| crystal | space group | case | functional | result |
|---|---|---|---|---|
| SrMg2InZn | I4mm | on the lattice of SrMg2InSn | LDA | density of states within about 0.2 eV of the Fermi energy 0.640 states/eV per atom |
| cubic Co4Ti3Mn | Im-3m | - | vdW-DF-cx | density of states within about 0.2 eV of the Fermi energy 0.929 states/eV per atom; degree of spin polarisation around E_F 1.60 %; maximum atom-resolved spin moment 3.012 μB |